With optB86b-vdW, we obtain for a bilayer of MoSiGeN4 (N-Si-N-Mo-N-Ge-N from the bottom) on WSi2N4 midway between AbBcBbA BcCaCcB and AbBcBbA CaAbAaC stacking (sites lettered from the bottom, anions in capitals, strained to a common lattice) (remark: not checked against measurements) a ΔE relative to AbBcBbA BcCaCcB stacking of 12.59 meV per unit cell, a van der Waals gap (distance between facing atomic planes) of 3.072 Å and a ΔV (top vacuum − bottom vacuum) of -566.6 mV.